## monoclinic Ga6Te2Se3S in Cm
PBE+D3(BJ) results
hole effective mass m_h* harmonically averaged over directions: 0.239 m0

## tetragonal lithium hexafluoromolybdate(IV) (Li2MoF6) in P42/mnm
PBE+U results
net magnetic moment μ: 0.22 μ_B/atom

## tetragonal ordered Cd0.2Zn0.8Te in I-4m2, at 6 GPa
PBE+D4 results
V/N: 27.0 Å³ per atom

## hexagonal TiNbAlC in P-6m2, -0.8% biaxial strain in the (0001) plane
GGA-PBEsol results
DOS within ~0.2 eV of E_F: 0.336 states/eV per atom
strain energy: 2.302 meV per atom
mean in-plane normal stress in the tension-positive convention: -3.030 GPa

## tetragonal RbCd2AsSe in I-4m2
r²SCAN results
V/N: 33.8 Å³ per atom

## trigonal ordered Sc0.5Al0.5N in P3m1
GGA-PBEsol results
density: 3.383 g/cm^3
mean nearest-neighbor separation: 1.940 Å
lattice parameter a: 3.327 Å
unit cell dimension c: 5.118 Å
average distance from the Sc site to its 4 nearest neighbors: 2.049 Å

## orthorhombic AuGaSTe in Fmmm, at 1 GPa
r²SCAN results
DOS within ~0.2 eV of E_F: 0.555 states/eV per atom

## orthorhombic PdAuSn8 in C222, -0.8% uniaxial strain along [010]
PET-MAD-S 1.6 (machine-learned potential) results
V/N: 24.8 Å³ per atom

## MoPtSe4 in C2/m
GFN1-xTB (tight binding) results
remark: doubtful: it relaxed to a cell whose proportions differ from the given one's by over 8%
wavenumber of the lowest-lying optical phonon at the Brillouin zone centre (negative if imaginary): -98.36 1/cm

## tetragonal Ca2TiSnO6 in P4/mmm
rigid-ion Morse (force field) results
wavenumber of the lowest-lying optical phonon at the Brillouin zone centre (negative if imaginary): -188.4 1/cm

## monoclinic HfPtS4 in P2/m
rVV10 results
K_0: 41 GPa

## monoclinic ordered Si1.5Ge1.5N4 in Pm, +1.5% biaxial strain in the (010) plane
GGA-PBEsol results
remark: doubtful
strain energy: 6.919 meV per atom